Calculations on Ti diffusion along the coincidence interface of Mo(001) with TiN(001) (matched at 8:9 surface cells, rotated by 45°, TiN strained by -0.7% and -0.7%) with r²SCAN (remark: this method missed its lab check; an idealized interface) yield an energy difference between substitutional Ti and the most stable state of Ti there of 0.00 eV, an energy difference between the substitutional Ti–vacancy pair on Mo sites and the most stable state of Ti there of 0.57 eV and an interstitial or interstitialcy Ti defect energy, with the most stable Ti state there as zero of 2.01 eV.
Calculations on diffusive transport of titanium along the Σ5[001](310) symmetric tilt GB in tungsten (bcc) with GGA-PBEsol (remark: the same calculation in r2SCAN missed its lab check) yield an energy difference between substitutional Ti and the most stable state of Ti there of 0.00 eV, an energy difference between the substitutional Ti–vacancy pair on W sites and the most stable state of Ti there of 2.03 eV and an interstitial or interstitialcy Ti defect energy, with the most stable Ti state there as zero of 2.82 eV.
Calculations on Ti diffusion along the coincidence interface of Cu(111) with Ti-terminated TiN(111) (periodic interface cell with 4:3 surface cells, 30° between the lattices, TiN strain -2.4% × -2.4%) with r²SCAN (remark: this method missed its lab check; an idealized interface) yield an energy difference between substitutional Ti and the most stable state of Ti there of 0.00 eV and an energy difference between the substitutional Ti–vacancy pair on Cu sites and the most stable state of Ti there of 0.85 eV.
Calculations on Ti diffusion along the Σ11 (332)[1-10] symmetric tilt grain boundary in fcc Al with GGA-PBEsol (remark: the same calculation in r2SCAN missed its lab check) yield an energy difference between substitutional Ti and the most stable state of Ti there of 0.00 eV, an energy difference between the substitutional Ti–vacancy pair on Al sites and the most stable state of Ti there of 0.44 eV and an interstitial or interstitialcy Ti defect energy, with the most stable Ti state there as zero of 0.45 eV.
With r²SCAN, we obtain for diffusion of titanium in bulk copper (remark: this method missed its lab check) an energy difference between substitutional Ti and the most stable state of Ti there of 0.00 eV and an energy difference between the substitutional Ti–vacancy pair on Cu sites and the most stable state of Ti there of 1.14 eV.